First-principles data

| Compound | Space group | Theory | Remark | ΔE_mix vs. Immm Zr2VN3 and Immm Zr2WN3 [meV atom⁻¹] |
|---|---|---|---|---|
| Zr4VWN6 | C2/m | DFT-PBEsol | not the ground state; doubtful: the cell and its end members may not have kept one structure | -11.19 |